DFT results

With r²SCAN, we obtain for HgCuAgGeSe4 [I-4] (biaxially strained by +0.5% in the (100) plane) an energy relative to the unstrained structure of 0.193 meV per atom and an avg. in-plane stress (+ = tension) of 0.256 GPa.

With mBEEF, we obtain for CaAg2Te2 [P-3m1] an electron effective mass m* of 0.15 m0.

Calculations on Al4SrO7 [C2/c] (under uniaxial strain of +1% in the [010] direction) with r²SCAN yield an energy relative to the unstrained structure of 0.685 meV per atom and a σ (uniaxial, tension positive) of 1.685 GPa.

Calculations on CuSr2O3 [Immm] with HSE yield a wavenumber of the lowest-lying optical phonon at the Brillouin zone centre (negative if imaginary) of 116.9 cm^-1.